Crystal, Symmetry, System, Functional, Remark, ρ₀λ product along a (constant mean free path approximation) [×10⁻¹⁶ Ω m²], ρ₀λ product along b (constant mean free path approximation) [×10⁻¹⁶ Ω m²], "(ρ₀λ)_c, constant mean free path [×10⁻¹⁶ Ω m²]", "ρλ (constant λ, from direction-averaged σ) [×10⁻¹⁶ Ω m²]"
LiSr2Ge3, Fddd, "crystal structure from r²SCAN, cell edges a, b, c in order of increasing length", LAK, "its Fermi surface is small, so slight doping could change this greatly", 219, 113, 268, 175